A Ga dopant on an Al site next to a F dopant on an O site in α-aluminum(III) oxide (charge 0, spin 1/2, about C1 symmetry, nucleus: O with 3 Al at 1.81 to 1.93 Å and 1 Ga at 2.25 Å, 2.25 Å from the atom with the most spin) was studied in DD-PBE0 on HSE06 geometries (remark: this charge is never the stable one), where its ¹⁷O isotropic hyperfine coupling constant equals -76.9 MHz, its anisotropic ¹⁷O hyperfine coupling constant b (A∥ = a + 2b) equals -9.37 MHz, its ¹⁷O nuclear quadrupole coupling e²Qq/h equals 2.49 MHz and its net spin within the atom's Voronoi cell equals 0.064 electrons.

Within ωB97X-D3(BJ), gaseous RhH(C2H4)(acac)(CH3) (acac: acetylacetonate) is found to have a dipole moment of 1.56 D.